Computed values

r2SCAN predicts that Cd4Se3S (I-42m) has a κph,a (300 K, r2SCAN BTE) of 7.55 W/m·K, a lattice thermal cond. κ_latt ∥ b (T = 300 K, r2SCAN, Boltzmann eq.) of 7.55 W/m·K, a lattice thermal conductivity κL in the c direction at 300 K from the phonon BTE with the r2SCAN functional of 7.43 W/m·K, a mean free path above which phonons carry half of the heat at 300 K (Boltzmann transport, r²SCAN) of 250.6 nm, an average lattice thermal conductivity κL at 300 K without isotope scattering (Boltzmann transport equation, r2SCAN) of 7.64 W/m·K and a 4-phonon to total scattering rate ratio τ_4ph⁻¹/τ_tot⁻¹ for heat-carrying modes at 300 K (r2SCAN) of 38 %.
Boltzmann equation in r2SCAN, with Ge's mass set to 118.7 predicts that Ge1 O2 (Pbca) (temperature: 300, mass of: Ge, mass: 118.7) has a share of κ_lat due to interband phonon tunnelling at 300 K (r2SCAN, Boltzmann equation, mass substitution on one element) of 2.29 %, a 4-phonon to total scattering rate ratio τ_4ph⁻¹/τ_tot⁻¹ for heat-carrying modes with one element's mass rescaled (phonon BTE, r2SCAN, 300 K) of 2.1 %, a phonon mean free path at 50% cumulative lattice thermal conductivity at 300 K (BTE, r2SCAN, one element's mass changed) of 76.2 nm, a lattice thermal conductivity along the a axis at 300 K from the Boltzmann transport equation in r2SCAN with the atomic mass of one element changed of 19.70 W/m·K, a b-axis lattice thermal conductivity at 300 K (BTE, r2SCAN) with the atomic mass of one element changed of 20.13 W/m·K and a r²SCAN Boltzmann transport lattice thermal conductivity κ_lat along c at 300 K with an artificial mass for one element of 20.18 W/m·K.
r2SCANh gives Cr1 Fe1 O8 Rb4 (P2₁/m) a mean atomic volume of 18.3 Å3/atom.
r2SCAN predicts that zinc-blende GaN (temperature: 300, grain: 20) has a lattice contribution to the thermal conductivity at 300 K, maximized over direction (Boltzmann equation, r2SCAN functional) of 224.04 W/m·K, an average lattice thermal conductivity κL at 300 K without isotope scattering (Boltzmann transport equation, r2SCAN) of 323.16 W/m·K, a four-phonon scattering rate of heat-carrying phonons normalized to their total rate at 300 K (Boltzmann equation, r2SCAN functional) of 5.8 %, a mean free path above which phonons carry half of the heat at 300 K (Boltzmann transport, r²SCAN) of 288.8 nm, a κph,a (300 K, r2SCAN BTE) of 224.04 W/m·K and a lattice thermal cond. κ_latt ∥ b (T = 300 K, r2SCAN, Boltzmann eq.) of 224.04 W/m·K. In the lab, GaN (P63mc) shows a thermal conductivity of 2 W/(cm K), or 200 W/(m K) (single crystal, 1e+18 carriers per cm³, in the basal plane, 298 K, n-type, laser flash).
HSE06 gives Mg2ZnSe2S (Cmc21) a total magnetic moment per atom of 0.00 μB/atom.
r2SCAN predicts that the (101̄0) surface plane of N1 O1 Sc3 (R3̄) has a surface energy σ of 1.42 J m-2.
r2SCAN+rVV10 predicts that the (112̄) surface plane of ordered CsRbTe₁.₅S₁.₅ (P1) (remark: perhaps lowered by a distortion) has a surface energy σ of 0.31 J m-2.
r2SCAN+rVV10 predicts that Ag2MgSiTe4 (I-4) has a mean atomic volume of 30.7 Å3/atom.